Computed values

| compound | case | method | remark | result |
|---|---|---|---|---|
| amorphous GeO2 | interstitial C | DFT-HSE06 | this method missed its lab check; a learned potential made the glass | standard deviation over sites of the vertical level above valence band (charge +1 to 0) 0.26 eV; standard deviation over sites of the vertical level above valence band (charge 0 to +1) 0.16 eV |
| a-N-Si (42.9 at.% Si, balance N) | Se on the Si site | DFT-HSE06 | this method missed its lab check in oxides; a learned potential made the glass; only 3 of 6 sites gave a value | standard deviation over sites of the vertical level above valence band (charge +2 to +1) 0.83 eV |
| a-O0.6La0.4 | Cu on the La site | DFT-HSE06 | this method missed its lab check; a learned potential made the glass | standard deviation over sites of the vertical level above valence band (charge -1 to -2) 0.26 eV; standard deviation over sites of the vertical level above valence band (charge -2 to -1) 0.36 eV |
| a-O0.6667Zr0.3333 | Cl at an interstitial site | DFT-HSE06 | this method missed its lab check; a learned potential made the glass; only 2 of 6 sites gave a value | standard deviation over sites of the vertical level above valence band (charge 0 to +1) 0.12 eV |
| amorphous WO3 | Cr on W's site | DFT-HSE06 | this method missed its lab check; a learned potential made the glass | standard deviation over sites of the vertical level above valence band (charge -2 to -1) 0.88 eV; standard deviation over sites of the vertical level above valence band (charge -3 to -2) 0.56 eV |
| a-Si0.4N0.4O0.2 | Ni at an interstitial site | DFT-HSE06 | this method missed its lab check in oxides; a learned potential made the glass; often inside a band | standard deviation over sites of the vertical level above valence band (charge +1 to +2) 0.34 eV |
| a-O0.6667Si0.3333 | Cu on the Si site | DFT-HSE06 | this method missed its lab check; a learned potential made the glass; HSE06 spreads holes too much in silica | standard deviation over sites of the vertical level above valence band (charge 0 to -1) 1.44 eV; standard deviation over sites of the vertical level above valence band (charge -1 to 0) 0.05 eV; standard deviation over sites of the vertical level above valence band (charge -1 to -2) 0.30 eV; standard deviation over sites of the vertical level above valence band (charge -2 to -1) 0.12 eV |
| a-O0.6In0.4 | Ni on the In site | DFT-HSE06 | this method missed its lab check; a learned potential made the glass; only 2 of 6 sites gave a value | standard deviation over sites of the vertical level above valence band (charge 0 to +1) 0.14 eV |
| a-O0.6364Zr0.1818Al0.1818 | Cr on the Al site | DFT-HSE06 | this method missed its lab check; a learned potential made the glass; only 3 of 6 sites gave a value; often inside a band | standard deviation over sites of the vertical level above valence band (charge +1 to +2) 0.13 eV |
| a-O0.7143Ta0.2857 | Ag at an interstitial site | DFT-HSE06 | this method missed its lab check; a learned potential made the glass | standard deviation over sites of the vertical level above valence band (charge +2 to +1) 0.11 eV |
| a-O0.6Zn0.2Sn0.2 | Mn on the Sn site | DFT-HSE06 | this method missed its lab check; a learned potential made the glass; only 3 of 6 sites gave a value | standard deviation over sites of the vertical level above valence band (charge +1 to 0) 0.66 eV |
| amorphous Al3O3N | interstitial Cu | DFT-HSE06 | this method missed its lab check in oxides; a learned potential made the glass; often inside a band | standard deviation over sites of the vertical level above valence band (charge +1 to +2) 0.44 eV |
| amorphous Y2O3 | interstitial Ni | DFT-HSE06 | this method missed its lab check; a learned potential made the glass; only 2 of 5 sites gave a value | standard deviation over sites of the vertical level above valence band (charge +1 to 0) 0.10 eV |
| a-O0.6667Sn0.3333 | Ag at an interstitial site | DFT-HSE06 | this method missed its lab check; a learned potential made the glass; only 3 of 6 sites gave a value | standard deviation over sites of the vertical level above valence band (charge +3 to +2) 0.52 eV |
| a-O0.4545Hf0.1818Si0.1818N0.1818 | Ni on the Si site | DFT-HSE06 | this method missed its lab check in oxides; a learned potential made the glass | standard deviation over sites of the vertical level above valence band (charge -1 to 0) 0.30 eV |
| amorphous TiO2 | Cr on Ti's site | DFT-HSE06 | this method missed its lab check; a learned potential made the glass | standard deviation over sites of the vertical level above valence band (charge +2 to +1) 0.17 eV |